Computed values

At the DFT (r2SCAN) level, an O_i center in GaN (spin state with total moment 1 μB for defect charge -1 and 0 μB for defect charge -2, metastable form of the defect at charge -2) (remark: one charge is never the lowest (negative U)) shows a configuration-coordinate difference ΔQ between the q = -1 and q = -2 equilibrium geometries of 2.84 amu^½ Å and a max. atomic displacement, -1/-2 of 0.42 Å.

According to transition-state theory on optB88-vdW//r²SCAN+rVV10, the reaction OH* + PhSH → SPh* + H2O (PhSH = benzenethiol) on amorphous HfO2 with 6.7 OH per nm² (1.19 nm² cell, gas at 10 Pa) (remark: r2SCAN+rVV10 missed its lab check on sticking probabilities; an approximate top, which may be no true saddle; one patch of a glass that a learned potential made; with estimated vibrations) has a decadic logarithm of the rate coefficient in s⁻¹ for reaction out of the adsorbed state at 250 °C of 11.6.